{"formula": "restructured a-SiO2 terminated by free OH after adsorption of 2.8 HF molecules per nm²", "case": "in-plane supercell area: 1.45 nm2", "xc": "r2SCAN+rVV10", "remark": "a rebuilt layer, which a real surface needn't reach; from a provisional projection; one patch of a glass that a learned potential made", "initial-state average ICOHP of the back bonds to Si left unbroken, for surface O that gains 1 added H neighbours [eV]": -8.92, "mean ICOHP per intact O–Si back bond in the modified surface, surface O carrying 1 added H [eV]": -9.48}
{"formula": "initially bare Si(111), with adatoms and rest atoms (2×2), after adsorbing 7.8 H per nm²", "case": "1.53 nm² cell", "xc": "r2SCAN+rVV10", "remark": "a rebuilt layer, which a real surface needn't reach; from a provisional projection", "mean ICOHP of the intact Si–Si back bonds before modification, for surface Si bonded to 1 H of the added atoms [eV]": -5.07, "back-bond strength as mean ICOHP after modification, intact Si–Si bonds of surface Si bonded to 1 added H [eV]": -5.57}
{"formula": "initially bare CoSi2(111), ending in a Si-Co-Si trilayer, after adsorbing 16.4 F per nm²", "case": "1.10 nm² cell", "xc": "r2SCAN+rVV10", "remark": "a rebuilt layer, which a real surface needn't reach; from a provisional projection; r2SCAN+rVV10's magnetism here may be an artefact", "initial-state average ICOHP of the back bonds to Si left unbroken, for surface Co that gains 2 added F neighbours [eV]": -1.95, "mean ICOHP per intact Co–Si back bond in the modified surface, surface Co carrying 2 added F [eV]": -2.34}
{"formula": "rearranged form of bare C54-TiSi2(001), after adsorbing 0.6 H per nm²", "case": "in-plane supercell area: 1.57 nm2", "xc": "r2SCAN+rVV10", "remark": "from a provisional projection", "initial-state average ICOHP of the back bonds to Si left unbroken, for surface Ti that gains 1 added H neighbours [eV]": -2.02, "mean ICOHP per intact Ti–Si back bond in the modified surface, surface Ti carrying 1 added H [eV]": -1.85}
{"formula": "initially bare NiSi(010), in the setting Pnma, whose b is the shortest axis, after adsorbing 14.2 H per nm²", "case": "1.13 nm² cell", "xc": "r2SCAN+rVV10", "remark": "a rebuilt layer, which a real surface needn't reach; from a provisional projection; the starting surface has a lower form", "initial-state average ICOHP of the back bonds to Si left unbroken, for surface Ni that gains 2 added H neighbours [eV]": -2.15, "mean ICOHP per intact Ni–Si back bond in the modified surface, surface Ni carrying 2 added H [eV]": -2.12}
{"formula": "initially bare Si0.5Ge0.5(100), with buckled dimers (p(2×2)), after adsorbing 6.5 HF per nm²", "case": "1.23 nm² cell", "xc": "r2SCAN+rVV10", "remark": "a rebuilt layer, which a real surface needn't reach; from a provisional projection; one random arrangement of the alloy", "avg. ICOHP(Si–Si) of intact backbonds before modification (lifted surface Si bound to 3 added F) [eV]": -5.91, "modified-surface mean ICOHP for the intact backbonds to Si at a lifted surface Si atom that binds 3 of the introduced F atoms [eV]": -6.32}
{"formula": "rearranged configuration of a-Si3N4 with surface NH2 and NH after HCl adsorption at 5.2 molecules/nm²", "case": "in-plane supercell area: 1.16 nm2", "xc": "r2SCAN+rVV10", "remark": "a rebuilt layer, which a real surface needn't reach; from a provisional projection; one patch of a glass that a learned potential made", "mean N–Si back-bond ICOHP on the unmodified surface (bonds that stay intact, surface N later lifted and bonded to 1 added H) [eV]": -7.52, "avg. intact N-Si back-bond ICOHP (after modification, lifted surface N bonded to 1 added H) [eV]": -8.64}